Computed values

At the GGA-PBEsol level, hexagonal niobium zirconium nitride (NbZrN₂) (P-6m2) (remark: doubtful) shows a mean Fermi velocity of 4.315 10⁵ m/s.
At the GGA-PBEsol level, orthorhombic intermetallic Fe₃CoNi₈ (Pmmm) (-3.6% biaxial strain in the (001) plane) shows a density of states within about 0.4 eV of the Fermi level of 0.852 states/eV per atom, a spin polarisation near the Fermi level of -54.00 %, a largest spin moment on one atom of 2.795 μB, an energy relative to the unstrained cell of 29.66 meV/atom and a mean in-plane stress, positive in tension of -13.28 GPa.